In2Al5As6Bi in R3m, no. 160
functional: r2SCAN
DOS within ~0.4 eV of EF: 0.104 states/eV per atom